Ti2NbSi6 (C222), (001) surface, 19.7 Å film by LDA => D(E) averaged from about 0.2 eV below to about 0.2 eV above E_F 0.463 states/eV per atom
LaIrAl3 (I4mm) by BLYP => D(E) averaged from about 0.2 eV below to about 0.2 eV above E_F 0.612 states/eV per atom
Pd3CuZn (Cmcm), (001) surface, 6.1 Å film by PBEsol => D(E) averaged from about 0.2 eV below to about 0.2 eV above E_F 0.702 states/eV per atom
V8Mo (I4/mmm), (101) surface, 11.3 Å film by r²SCAN => D(E) averaged from about 0.2 eV below to about 0.2 eV above E_F 1.274 states/eV per atom